With PBE, we obtain for SrTi2HfO6 (R32, No. 155) an electronic DOS in a window of about ±0.2 eV centered on the Fermi energy of 0.391 states/eV per atom, a spin polarization near E_F of 53.29 % and a highest spin moment of any atom of 0.487 μB.
Calculations on CsPbI2Br (P4/mmm, No. 123) with PET-OMat-S+D3(BJ) (machine-learned potential) yield a ΔE (vs. Pmmm phase) of -8.01 meV/atom.
With PBE, we obtain for Fe4GeSi3 (R3, No. 146) ((0001) biaxial strain, ε = -2%) a strain energy of 13.23 meV/atom and an average in-plane normal stress (+ tensile, − compressive) of -9.368 GPa.
Calculations on NiCu (Pmmn, No. 59) (+1.5% biaxial strain in (001), no Poisson relaxation) with PBE yield an electronic DOS in a window of about ±0.2 eV centered on the Fermi energy of 0.991 states/eV per atom, an average Fermi velocity of 2.319 10⁵ m/s, a spin polarization near E_F of -48.34 % and a highest spin moment of any atom of 0.322 μB.
Calculations on YInAl2N4 (C2/m, No. 12) with WC yield an effective mass of electrons of 0.50 m_e.
Calculations on W2B (ditungsten boride) (I4/mcm, No. 140) ((001) biaxial strain, ε = -2%) with PBE yield a calculated VBM–CBM gap of 0.0 eV. Experimentally, unstrained W2B (I4/mcm) has a band gap of 0 eV (a metal, no gap).
Calculations on GeO2 (germanium dioxide) (P6222, No. 180) (at p = 6 GPa) with LDA yield an a of 5.119 Å and a mass density of 3.877 g/cc. In the lab, GeO2 (phase not stated) at ambient pressure shows a density of 4.28 g/cm³.
With PBE, we obtain for Cd2ZnS3 (I-4m2) (-3% biaxial strain in the (001) plane) an a of 3.931 Å, a lattice parameter c of 18.09 Å, a mass density of 4.592 g/cc, a mean nearest-neighbour distance of 2.450 Å, a d_min(Cd–first shell) of 2.533 Å and a distance from Cd to its farthest first-shell neighbor of 2.538 Å.
Calculations on MgSnO2 (Pm, No. 6) (at p = 2.5 GPa) with optB88-vdW yield an effective mass of electrons of 0.55 m_e.
Calculations on HfSi5N8 (Pm, No. 6) with GFN1-xTB (tight binding) yield a minimum optical phonon frequency ω_min at the Γ point (imaginary modes negative) of 51.60 1/cm.
Calculations on Y3Ga2Al3N8 (Pm) with r2SCAN yield a directional harmonic mean hole mass ⟨1/m_h*⟩⁻¹ of 1.490 m_e.
With PBEsol, we obtain for AsTaS4 (Cmmm, No. 65) a mass density of 5.158 g/cc, a mean nearest-neighbour distance of 2.430 Å, an a of 8.289 Å, a lattice parameter b of 8.447 Å, a lattice parameter c of 3.533 Å and a mean bond length between the S site and its 3 nearest neighbours of 2.461 Å.